First-principles data

r²SCAN gives the O$_\text{i}$-B$_\text{Si}$ complex in 4H-silicon carbide (4H polytype, charge 0, C1 but nearly Cs symmetry, atom: the defect's O, with 1 B and 1 C as neighbours) a B–O–C bond angle of 123 degrees.